First-principles data

orthorhombic LiTlCl₂ (space group Cmcm, No. 63), +3% (010) biaxial strain, out-of-plane dimension fixed; mBJ; computed min. direct gap: 4.874 eV
trigonal diiron silicide (space group P3̄m1, No. 164); CHGNet 0.3.0 (machine-learned potential); cell volume per atom: 10.8 Å3/atom
cubic InSnSb (space group F4̄3m, No. 216), lattice fixed to that of AgSnSb; r2SCAN; computed band gap: 0.00 eV
cubic antiperovskite Sr₃SnO, biaxial ε∥ = -1.2%, (001) plane; r2SCAN; computed band gap: 0.00 eV